{"formula": "CaNiRhSi2", "sg": "I-4m2", "xc": "r2SCAN", "formation energy [eV/atom]": -0.8}
{"formula": "Li2MgH4", "sg": "I4/mmm", "xc": "r²SCAN+D4", "calculated band gap [eV]": 2.9}
{"formula": "ordered In0.8Al0.2As0.6Sb0.4", "sg": "Cm", "xc": "SevenNet-l3i5+D3(BJ) (machine-learned potential)", "bulk modulus [GPa]": 52}
{"formula": "ordered Mg0.75Zn0.25Se0.25Te0.75", "sg": "R3m", "xc": "HSE06", "calculated band gap [eV]": 2.4}
{"formula": "ordered In0.5Ga0.5S0.75Se0.25", "sg": "R3m", "case": "-1% isotropic strain within the (0001) plane", "xc": "r²SCAN+D3(BJ)", "calculated band gap [eV]": 1.4}
{"formula": "ordered InTe0.5Se0.5", "sg": "R3m", "xc": "PBEsol+D3", "elastic constant C44 [GPa]": 13.19, "Poisson's ratio (Hill average)": 0.290}
{"formula": "Ga2N4SiSr", "sg": "I-42m", "case": "lattice fixed to that of CaGa2SiN4", "xc": "HSE06", "calculated smallest direct gap [eV]": 3.217}
{"formula": "CGaTi2", "sg": "R-3m", "xc": "r²SCAN+rVV10", "calculated band gap [eV]": 0.0}
{"formula": "magnesium cyanamide", "sg": "R-3m", "case": "under 12 GPa pressure", "xc": "r2SCAN", "hole mass (harmonic mean over directions) [m_e]": 1.070}
{"formula": "molybdenum diarsenide", "sg": "Pa-3", "xc": "HSE06", "remark": "doubtful: it includes the strain energy of another functional's geometry", "energy relative to the C2/m structure [meV/atom]": 533.8}
{"formula": "CaLaMgO6W", "sg": "Cm", "xc": "SevenNet-0 (machine-learned potential)", "lowest optical phonon at the zone centre (negative if imaginary) [cm⁻¹]": 59.08}
{"formula": "ordered Sc4ZrZn0.5Hg0.5", "sg": "I4/mmm", "case": "uniaxial strain ε = -2% along [110]", "xc": "HSE12s", "calculated band gap [eV]": 0.0}
{"formula": "GaHfIn2", "sg": "I-4m2", "case": "lattice fixed to that of HfIn2Al", "xc": "HSE06", "lowest optical phonon at the zone centre (negative if imaginary) [cm⁻¹]": 58.66}
{"formula": "CrSnO2", "sg": "P63/mmc", "xc": "r²SCAN+rVV10", "formation energy [eV/atom]": -1.8}
{"formula": "ordered Cd0.25Zn0.75Se", "sg": "P3m1", "xc": "r2SCAN", "density [g/cm³]": 5.360, "mean distance to the nearest neighbour [Å]": 2.474, "lattice constant a [Å]": 4.073, "lattice constant c [Å]": 13.47, "mean distance from the Se site to its 4 nearest neighbours [Å]": 2.507}
{"formula": "Cl8HfTh", "sg": "I-4m2", "xc": "r2SCAN", "mean electron effective mass [m_e]": 2.21}
{"formula": "AlAsGa2Sb2", "sg": "Imm2", "xc": "r2SCAN", "volume [Å³/atom]": 27}
{"formula": "Nb4NiPd3Ta4", "sg": "I4mm", "xc": "r2SCAN", "volume [Å³/atom]": 17}
{"formula": "hexagonal magnesium boron nitride", "case": "+3% uniaxial deformation along [1-100], cell otherwise fixed", "xc": "LDA", "calculated band gap [eV]": 1.1}
{"formula": "Ti2TaAl3", "sg": "P-3m1", "xc": "PET-OMAD-S (machine-learned potential)", "remark": "without LO-TO splitting", "highest zone-center phonon frequency [cm-1]": 348}
{"formula": "AgCdY2", "sg": "Fm-3m", "xc": "N12", "bulk modulus [GPa]": 66}
{"formula": "Ni3SiZn2", "sg": "R-3m", "xc": "PBEsol", "lowest optical phonon at the zone centre (negative if imaginary) [cm⁻¹]": 19.23}
{"formula": "AgAsIn2S2", "sg": "I-4m2", "xc": "PBEsol+D3", "remark": "without LO-TO splitting", "highest zone-center phonon frequency [cm-1]": 303}
{"formula": "AlNa3P2", "sg": "Ibam", "xc": "r2SCAN", "formation energy [eV/atom]": -0.7}
{"formula": "dititanium carbide", "sg": "Cmcm", "xc": "GFN1-xTB (tight binding)", "remark": "doubtful: it relaxed to a cell whose proportions differ from the given one's by over 8%", "volume [Å³/atom]": 13}
{"formula": "H3Na2Rb", "sg": "Immm", "xc": "LDA", "volume [Å³/atom]": 17}
{"formula": "Sn3SbO4F3", "sg": "R3", "xc": "r2SCAN", "hole mass (harmonic mean over directions) [m_e]": 2.267}
{"formula": "AgCdTi4", "sg": "P4/mmm", "xc": "PBEsol+DMFT", "calculated band gap [eV]": 0.0}
{"formula": "IrNb6Rh", "sg": "Pm-3", "xc": "HSE06", "density of states within about 0.4 eV of the Fermi level [states/eV per atom]": 0.451}
{"formula": "PtInSi", "sg": "F-43m", "xc": "PBEsol", "bulk modulus [GPa]": 129}
{"formula": "Fe2NNiZn", "sg": "P4/mmm", "xc": "r2SCAN", "density [g/cm³]": 7.670, "mean distance to the nearest neighbour [Å]": 2.044, "lattice constant a [Å]": 3.767, "lattice constant c [Å]": 3.810, "mean distance from the Ni site to its 2 nearest neighbours [Å]": 1.905}
{"formula": "ordered HgGe0.5Sn0.5Bi2", "sg": "I-4", "xc": "PET-OMAD-S (machine-learned potential)", "volume [Å³/atom]": 36}